First-principles data

According to r²SCAN, volume diffusion of zirconium in molybdenum (remark: this method missed its lab check) has an activation energy including any defect formation of 4.34 eV.